## ZrRh3 on 4H-SiC(000-1)
r²SCAN with HSE06 band edges results
remark: this method failed its lab check
electron barrier: 1.44 eV
hole barrier: 1.70 eV

## I-42d CdGeAs2(110)/F-43m InP(110)
r²SCAN+rVV10 with HSE06 band edges results
remark: not checked against measurements
valence offset (film less substrate): 0.49 eV
conduction offset (film less substrate): -0.44 eV